DFT results

With hybrid DFT (HSE06), we obtain for stannite Cu2CdSiTe4 (I-42m) a calculated maximum gap around the Fermi energy of 1.270 eV and a calculated ε(lowest unoccupied) − ε(highest occupied) of 1.270 eV.

With DFT (r2SCAN), we obtain for the (100) surface of Zn2CdMgO4 (I-4m2, tetragonal) (8.8 Å thick film) an IP of 4.64 eV.

Calculations on the point defect Na(Pt) in Cu3Au-type Pt3Ti (1 of 24 replaced) with r²SCAN+SOC yield an electronic DOS in a window of about ±0.4 eV centered on the Fermi energy of 0.735 states/eV per atom.

With BLYP, we obtain for the point defect Co(Cu) in Bi3CuLa5 (P6_3/mcm, hexagonal) (1 of 4 replaced) (remark: doubtful) an electronic DOS in a window of about ±0.4 eV centered on the Fermi energy of 1.061 states/eV per atom and a total spin magnetic moment of the cell of 0.025 μB.

With r²SCAN+rVV10, we obtain for the point defect Au(Mn) in MnCdBr4 (R-3m, rhombohedral) (1 of 4 replaced) an a-axis length of 3.922 Å, a lattice parameter c of 37.69 Å, an average distance from the impurity site to the 6 nearest atoms of 2.781 Å and a volumetric strain based on volume per atom of 0.851 %.

Calculations on the (100) surface of Cd2Hg2ZnSe5 (I-4m2) (8.5 Å film) with DFT (r2SCAN) yield an IP of 5.68 eV.

Calculations on the point defect Sb(Ge) (site 2 of 5) in Sn2Ge5 (P-1, triclinic) (1 of 20 replaced) with hybrid DFT (HSE06) (remark: doubtful) yield an energy of substitution of 0.60 eV.

With hybrid DFT (HSE06), we obtain for NaCuZrTe3 (Pnma) a calculated electronic band gap of 0.72 eV.

With PBEsol+U, we obtain for RuFeSrO6 (P312, trigonal) (remark: doubtful: the cell isn't fully relaxed) a net spin moment of 0.45 μ_B/atom.

Calculations on the (100) surface of BiZrY (P4/nmm, tetragonal) (10.8 Å thick film) with DFT (r2SCAN) yield an average nearest-neighbor distance of 3.117 Å, a film thickness t from the outermost nuclear positions of 9.050 Å and a separation of the closest pair of atoms of 3.048 Å.

With DFT (r2SCAN), we obtain for the point defect Re(In) in thortveitite-type In2Ge2O7 (C2/m, monoclinic) (1 of 6 replaced) (remark: doubtful: the moment doesn't fit the electron count, so bands are partly filled on this k-mesh) a total spin magnetic moment of the cell of 2.841 μB and a largest local magnetic moment (spin contribution) of 1.616 μB.

With hybrid DFT (HSE06), we obtain for a vanadium substitutional on hafnium in Al2Ti3Hf (P-3m1, trigonal) (1 of 6 replaced) an electronic DOS in a window of about ±0.4 eV centered on the Fermi energy of 0.681 states/eV per atom.